DFT results

crystal & space group & theory & magnetization M [μ_B/atom] \\
\hline
CoBaS$_2$ & No. 59 & r2SCAN & 0.00 \\